GGA-PBEsol run on In₂GaAl₃Sb₆ (Pm), substitutional Ge impurity at the Sb site (GeSb) (site 4 of 6), 1 of 24 replaced (remark: doubtful) finished: substitution energy = 0.61 eV
LAK run on Li₂SiO₃ (lithium metasilicate) (Cmc2₁), substitutional Ge impurity at the Si site (GeSi), 1 of 6 replaced (remark: doubtful: it includes the strain energy of another functional's geometry) finished: substitution energy = 3.52 eV
SevenNet-l3i5 (machine-learned potential) run on MnCo₂Al (P4/mmm), substitutional Cd impurity at the Al site (CdAl), 1 of 8 replaced finished: substitution energy = 2.19 eV
r2SCAN+rVV10+SOC run on SnGe₅Se₅Te (P3m1), substitutional In impurity at the Sn site (InSn), 1 of 4 replaced (remark: doubtful: it includes the strain energy of another functional's geometry) finished: substitution energy = -0.07 eV
LDA run on Sr₂Ca₂SbBiO (I4mm), substitutional As impurity at the Bi site (AsBi), 1 of 5 replaced (remark: doubtful: it includes the strain energy of another functional's geometry) finished: substitution energy = -0.55 eV
LDA run on Si (silicon) (Ia3̄), Be on a lattice site (BeSi), 1 of 64 replaced (remark: doubtful: it includes the strain energy of another functional's geometry) finished: substitution energy = 1.03 eV
LDA run on Ti₇CuAl₆ (P2/m), substitutional Mo impurity at the Ti site (MoTi) (site 2 of 4), 1 of 14 replaced (remark: doubtful: it includes the strain energy of another functional's geometry) finished: substitution energy = 0.34 eV
TM run on Cd2Hg2ZnS5 (F222), Ga substituting for Hg, 1 in 6 (remark: doubtful: it includes the strain energy of another functional's geometry) finished: substitution energy = -0.52 eV
SevenNet-0 (machine-learned potential) run on MgCd₃Zn₂Se₆ (Cm), substitutional S impurity at the Se site (SSe) (site 4 of 6), 1 of 18 replaced finished: substitution energy = -0.17 eV
GGA-PBEsol run on Mn₂FeCoN₄ (I4̄), substitutional Cu impurity at the Co site (CuCo), 1 of 4 replaced finished: substitution energy = 1.00 eV
r²SCAN run on SrPt3Si2 (P6/mmm), In substituting for Si, 1 in 12 finished: substitution energy = 0.25 eV
PBEsol+D3(BJ) run on K2NaSbCl6 (R3), Cs substituting for K (site 2 of 2), 1 in 8 finished: substitution energy = -0.40 eV
HSE06 run on Mg₂YPt₉ (P4/mmm), substitutional In impurity at the Mg site (InMg), 1 of 4 replaced finished: substitution energy = 0.60 eV
GGA-PBEsol run on BeAg2SnS4 (I-42m), Si substituting for Sn, 1 in 4 finished: substitution energy = -0.59 eV
PET-OMat-S (machine-learned potential) run on In₃S₄ (I4₁/amd), substitutional Cd impurity at the In site (CdIn) (6-fold site), 1 of 12 replaced (remark: doubtful) finished: substitution energy = -0.50 eV
r2SCAN+rVV10 run on cadmium metagermanate perovskite, substitutional Ga impurity at the Ge site (GaGe), 1 of 8 replaced finished: substitution energy = 1.03 eV
LDA run on Y3Ru2Au (P4/mmm), Cu substituting for Au, 1 in 4 (remark: doubtful: it includes the strain energy of another functional's geometry) finished: substitution energy = 1.42 eV
optB88-vdW run on Ti₂C (dititanium carbide) (I4₁/amd), substitutional Cu impurity at the Ti site (CuTi), 1 of 16 replaced (remark: doubtful: it includes the strain energy of another functional's geometry) finished: substitution energy = 2.71 eV
rev-vdW-DF2 run on HfPd₂In (P4/mmm), substitutional Pb impurity at the In site (PbIn), 1 in every 8, with +1.6% equibiaxial strain parallel to (001) in the ordered crystal's frame (remark: doubtful: it includes the strain energy of another functional's geometry) finished: substitution energy = 0.66 eV
optB88-vdW run on KTaO3 (C2/m), Zr substituting for Ta, 1 in 6 (remark: doubtful: it includes the strain energy of another functional's geometry) finished: substitution energy = 1.16 eV
GGA-PBEsol run on BaMnRhP₂ (I4̄m2), substitutional Re impurity at the Mn site (ReMn), 1 of 5 replaced finished: substitution energy = 0.42 eV
r²SCAN run on HfZrAsP (P6₃mc), substitutional Cl impurity at the P site (ClP), 1 of 8 replaced finished: substitution energy = 2.13 eV
HSE06 run on B4N3P (Amm2), Se substituting for P, 1 in 8 (remark: doubtful: it includes the strain energy of another functional's geometry) finished: substitution energy = 3.87 eV
SCAN+rVV10 run on In₃Ga₃PAs₅ (Pm), substitutional Sn impurity at the In site (SnIn) (next to 2 As and 2 P), 1 of 6 replaced (remark: doubtful: it includes the strain energy of another functional's geometry) finished: substitution energy = 1.24 eV